DFT (PBEsol) gives Mn diffusion along the symmetric tilt grain boundary of hcp Ru with boundary plane (101̄2) and tilt axis [12̄10] (remark: the same calculation in r2SCAN missed its lab check; may depend on the cell's width) a migration barrier of the Mn interstitial or interstitialcy (along [10-1-1]) of 2.88 eV.